Task: estimate the r2SCAN result for vanadium incorporated on the Sb sublattice in Sb<sub>2</sub>Se<sub>2</sub>Te (space group R-3m) (sublattice concentration 1/14) (remark: doubtful: it includes the strain energy of another functional's geometry).
Answer: substitution energy -1.28 eV

Q: What does r2SCAN give for the (100) surface plane of SrRh<sub>2</sub>Sn<sub>2</sub> (space group P4/nmm) (6.8 Å slab)?
A: The density of states within about 0.2 eV of the Fermi level is 0.594 states/eV per atom.